Calculated properties

The (001) surface of inverse trirutile Cr₂TeO₆ (t_film = 9.1 Å) was studied in r²SCAN, where its maximum local spin moment equals 2.549 Bohr magnetons. A sheet of CrSCl in Pmmn (1 layer) was studied in PBEsol+SOC, where its maximum local spin moment equals 2.903 Bohr magnetons and its magnitude of the largest atomic orbital magnetic moment equals 0.019 Bohr magnetons. Within WC, CrRu₂Sn in R3̄m is found to have a maximum local spin moment of 2.304 Bohr magnetons. Within GGA-PBEsol, Cd₂CuP₂O₈ in P1̄ is found to have a maximum local spin moment of 0.626 Bohr magnetons. M'-type DyTaO₄ was studied in r²SCAN (remark: not the ground state), where its maximum local spin moment equals 4.919 Bohr magnetons. Within TASK, Mg5Ni3O8 in R-3m is found to have a maximum local spin moment of 1.660 Bohr magnetons. Sc₂V₂O₇ in C2/m was studied in r²SCAN, where its maximum local spin moment equals 0.834 Bohr magnetons. Within r²SCAN, P incorporated on the O sublattice in CaO in P6₃/mmc (on 1 of 16 sublattice sites) (remark: doubtful) is found to have a maximum local spin moment of 0.555 Bohr magnetons. RbLiRuF₆ in P312 was studied in HSEsol, where its maximum local spin moment equals 1.673 Bohr magnetons. Within DFT-LDA, MgCrGaS₄ in Imma is found to have a maximum local spin moment of 2.668 Bohr magnetons. Within PBEsol+SOC, B-type Gd₂O₃ (remark: doubtful) is found to have a maximum local spin moment of 6.741 Bohr magnetons and a magnitude of the largest atomic orbital magnetic moment of 0.017 Bohr magnetons. Within r²SCAN, Ta incorporated on the Al sublattice in monoclinic AlNbO₄ in C2/m (on 1 of 6 sublattice sites) (remark: doubtful) is found to have a maximum local spin moment of 0.385 Bohr magnetons. Within HISS, V₂CdCl₆ in C2/m (remark: not the ground state) is found to have a maximum local spin moment of 2.665 Bohr magnetons. Sr₂MnO₃Cl in P4/nmm was studied in HISS, where its maximum local spin moment equals 3.457 Bohr magnetons. BaRhBiO6 in P312 was studied in sX-LDA, where its maximum local spin moment equals 1.344 Bohr magnetons. Within r²SCAN, AgMnO₂ in C2/m (remark: not the ground state) is found to have a maximum local spin moment of 3.474 Bohr magnetons. Cr₂MnZnF₈ in C2/m was studied in r²SCAN (remark: not the ground state), where its maximum local spin moment equals 4.388 Bohr magnetons. Within r²SCAN, LiFeMoO₄Cl in P2₁/m is found to have a maximum local spin moment of 3.474 Bohr magnetons. Within r²SCAN+rVV10, Y₂MnSe₄ in I4₁/amd is found to have a maximum local spin moment of 4.478 Bohr magnetons. Within r²SCAN, Bi incorporated on the Sr sublattice in orthorhombic SrZrO₃ in Pnma (on 1 of 8 sublattice sites) (remark: doubtful: the result may have an error that comes from the set-up or the analysis) is found to have a maximum local spin moment of 0.185 Bohr magnetons. EuPtGe₃ in I4mm was studied in GGA-PBEsol, where its maximum local spin moment equals 6.758 Bohr magnetons. Within HSE, the (101̄0) surface of MnHfF₆ in R3̄ (t_film = 6.7 Å) is found to have a maximum local spin moment of 4.490 Bohr magnetons. KFeCl3 in C2/m was studied in PBEsol+SOC, where its maximum local spin moment equals 3.351 Bohr magnetons and its magnitude of the largest atomic orbital magnetic moment equals 0.092 Bohr magnetons. When KFeCl3 (Pnma) is measured, the ordered moment is 4.1 μB (for Fe, 4.2 K, neutron diffraction). La₃Cu₂BiO₈ in P4mm was studied in GGA-PBEsol, where its maximum local spin moment equals 0.000 Bohr magnetons. Within BEEF-vdW, CdCoC2O6 in R-3 is found to have a maximum local spin moment of 2.640 Bohr magnetons. Within AK13, Ru incorporated on the Zn sublattice in ZnO in F4̄3m (on 1 of 16 sublattice sites) is found to have a maximum local spin moment of 3.081 Bohr magnetons. Within PBEsol+U, vanadium incorporated on the Ti sublattice in CaTiF₆ in R3̄ (on 1 of 4 sublattice sites) is found to have a maximum local spin moment of 1.011 Bohr magnetons. The (001) surface of Al₂VO₅ in Cmcm (t_film = 9.6 Å) was studied in r²SCAN, where its maximum local spin moment equals 0.784 Bohr magnetons. Within r²SCAN, a neutral In monovacancy (site 4 of 4) in In₄Al₃P₇ in R3m (42-atom supercell) is found to have a maximum local spin moment of 0.469 Bohr magnetons. Within SCAN+rVV10, a (001) film of RbTiSe2 (about 8 Å thick (on the ordered crystal's own axes), with Te for the outermost Se) is found to have a maximum local spin moment of 0.947 Bohr magnetons. FeCo₂PtN in P4/mmm was studied in HSE, where its maximum local spin moment equals 3.289 Bohr magnetons. A neutral Ti monovacancy in TiGeO₄ in I4₁md (48-atom supercell) was studied in r²SCAN-L, where its maximum local spin moment equals 0.633 Bohr magnetons.